DFT results

| formula | system | functional | remark | result |
|---|---|---|---|---|
| WSeTe/WTeS heterobilayer | - | HSE06 with r2SCAN's spin-orbit shift | - | theoretical E$_g$(WTeS) 1.649 eV; theoretical E$_g$(WSeTe) 1.493 eV |
| β-Al$_{1.5}$In$_{0.5}$O$_3$/β-AlIn$_{0.25}$Ga$_{0.75}$O$_3$ heterojunction on β-AlIn$_{0.25}$Ga$_{0.75}$O$_3$($\bar{2}$01) | - | a dielectric-dependent hybrid + SOC | this method failed a lab check: barrier for holes | valence-band edge of β-Al$_{1.5}$In$_{0.5}$O$_3$ above that of β-AlIn$_{0.25}$Ga$_{0.75}$O$_3$ 0.023 eV |
| cubic Ag$_3$PO$_4$(100) with an orthorhombic Sr$_2$In$_2$O$_5$(100) overlayer | - | r2SCAN+rVV10 with HSE06 band edges | - | valence-band edge of Sr$_2$In$_2$O$_5$ above that of Ag$_3$PO$_4$ 0.93 eV; conduction-band edge of Sr$_2$In$_2$O$_5$ above that of Ag$_3$PO$_4$ 1.46 eV |
| Hf$_2$Pd/GaN(0001) Schottky junction | - | r2SCAN with HSE06 band edges | this method failed its lab check | Schottky barrier height for electrons 1.43 eV; Schottky barrier height for holes 1.72 eV |
| tetragonal Ga$_2$AsP(001) [zincblende (100)] with a cubic ZnSe(100) overlayer, lattice match 4 | - | HSE06 | not checked against measurements | valence-band edge of ZnSe above that of Ga$_2$AsP -0.40 eV; conduction-band edge of ZnSe above that of Ga$_2$AsP 0.18 eV |
| amorphous-SiO$_2$/mostly crystalline HfO$_2$ interface with an oxide layer of Dy and B in a 75:25 ratio | - | r2SCAN with HSE06's opening | a learned potential made the glass; 4f levels left out | theoretical slab bandgap 5.055 eV |
| Ir/β-Ga$_2$O$_3$(001) Schottky junction | - | r2SCAN | - | energy per unit interface area 2.71 J/m^2 |
| amorphous-SiO$_2$/mostly crystalline HfO$_2$ interface with an oxide layer of La and Zr in a 75:25 ratio | - | r2SCAN with HSE06's opening | a learned potential made the glass | theoretical slab bandgap 4.974 eV |
| cubic Mo$_3$Ga(110)/orthorhombic Ca$_3$GeO(121) contact | - | r2SCAN+rVV10 with HSE06 band edges | this method failed a lab check: a barrier's change between two metals on one substrate | Schottky barrier height for electrons 0.74 eV; Schottky barrier height for holes -0.13 eV |
| substitutional Si on the Ge site at the GeO$_2$/Ge(001) interface | 1.55×10¹⁴ per cm² | r2SCAN | energies inside the oxide are probably several eV too high; an idealized interface; this method failed its lab check | substitutional impurity energy in the bulk of the germanium, referenced to the principal interfacial site 3.83 eV; energy change on moving the solute from the main interface site to a substitutional site in the 6th Ge atomic layer 3.83 eV; ΔE (substituting for Ge in Ge atomic layer 3, relative to the main interface site) 3.82 eV; energy difference ΔE for Ge-site substitution in the first Ge atomic layer, measured from the main interface site 2.00 eV; ΔE(X_Ge, interface) vs. main interface site 0.00 eV; site energy when replacing germanium in the interior of GeO$_2$, with the main interface site taken as zero 0.03 eV |
| largely disordered IrLu on amorphous Al2O3 with 2 O/nm² between them | - | r2SCAN with HSE06 band edges | a learned potential made the glass; doubtful | Schottky barrier height for holes 4.666 eV |
| cubic HoAs(100)/W(100) [Pm$\bar{3}$n] interface | - | r2SCAN+rVV10 | - | ideal work of separation 2.58 J/m^2; shortest nearest-neighbour distance across the interface 2.52 Å; contact potential difference Φ(HoAs) − Φ(W) -1.13 eV |